DFT results

crystal  space group  method  result
Sr2AuGa5  Cmcm  r2SCAN  CIELAB lightness L* 81; a* value 0.00; b* (CIELAB color) 0.00; C*_ab 1
MgSi2B12  Pnma  HSE06  calculated direct gap E_g^dir 2.73 eV; bandgap calculated with spin–orbit coupling (SOC) 2.64 eV
Ti₂Nb₅Ru  No. 55  r2SCAN  unscreened Drude plasma energy 5.27 eV; lowest principal unscreened plasma frequency 4.04 eV; first (lowest) plasmon energy 10.72 eV; −ε_1/ε_2 at 633 nm 0.18; absorptance averaged over the solar spectrum in the opaque limit 33 %; visible light transmittance of a 10 nm film 18 %
type-II clathrate CsNa₂Si₁₇  -  r2SCAN  real part of the dielectric constant at a wavelength of 633 nm 7.8; Im(ε) at 633 nm 1.6